Simulation summary

DFT (PBEsol) run on Hf4GaGeC2 (P-6m2), (11-20) surface, 8.2 Å film finished: surface energy = 2.45 J/m2
optB88-vdW run on Ag8In2Ga (C2/m) (remark: doubtful: it includes the strain energy of another functional's geometry) finished: energy of mixing from Ag8In3 and Ag8Ga3 in the C2/m structure = 3.831 meV/atom
HSE12s run on YRuSb2 (P4/nmm) finished: density of states within about 0.2 eV of the Fermi level = 0.303 states/eV per atom
r²SCAN+rVV10 run on CsLaPbF6 (P3), neutral F interstitial, 27-atom cell finished: theoretical widest gap near the Fermi level = 4.659 eV, theoretical gap between filled and empty levels = 0.590 eV